Calculated properties

| Crystal | Method | net spin moment [μB per atom] | experiment |
|---|---|---|---|
| GdFeO3-type BiMnO3 | r²SCAN+U+rVV10 | 0.80 | BiMnO3 (monoclinic perovskite, C2/c): saturation moment per atom 0.72 μB |